Within r2SCAN+SOC, holes in Cs2KRhF6 (space group Fm-3m) (remark: The holes are so heavy that they may hop rather than move in bands, which the calculation assumes) is found to have a Seebeck coefficient at 600 K (doping 1e+18 per cm³) of 837 μV/K, a Seebeck coefficient at 600 K (doping 1e+19 per cm³) of 638 μV/K, a Seebeck coefficient at 600 K (doping 1e+20 per cm³) of 440 μV/K and a Seebeck coefficient at 600 K (doping 1e+21 per cm³) of 239 μV/K.
Within r2SCAN+SOC, free holes in orthorhombic Na2Zn2Si2O7 (space group Ama2) is found to have a Seebeck coefficient at 600 K (doping 1e+18 per cm³) of 804 μV/K, a Seebeck coefficient at 600 K (doping 1e+19 per cm³) of 605 μV/K, a Seebeck coefficient at 600 K (doping 1e+20 per cm³) of 407 μV/K and a Seebeck coefficient at 600 K (doping 1e+21 per cm³) of 208 μV/K.
Electrons in the conduction band of orthorhombic Sr3In2P4 (space group Pnnm) was studied in r2SCAN+SOC (remark: The undoped crystal's own electrons and holes change the coefficient by 10 μV/K or more up to 10¹⁸ per cm³ at 900 K, and the second set's often at heavier doping and lower temperature too. Those values hang on the gap, and on giving electrons and holes the same relaxation time. r2SCAN usually makes a gap too narrow. HSE06 gives these bands a gap of 1.33 eV), where its Seebeck coefficient at 600 K (doping 1e+18 per cm³) equals -488 μV/K, its Seebeck coefficient at 600 K (doping 1e+19 per cm³) equals -306 μV/K, its Seebeck coefficient at 600 K (doping 1e+20 per cm³) equals -169 μV/K and its Seebeck coefficient at 600 K (doping 1e+21 per cm³) equals -30 μV/K.
Holes in BeZnGe2As4 (space group I-4) was studied in HSE06+SOC, where its Seebeck coefficient at 600 K (doping 1e+18 per cm³) equals 542 μV/K, its Seebeck coefficient at 600 K (doping 1e+19 per cm³) equals 347 μV/K, its Seebeck coefficient at 600 K (doping 1e+20 per cm³) equals 175 μV/K and its Seebeck coefficient at 600 K (doping 1e+21 per cm³) equals 68 μV/K.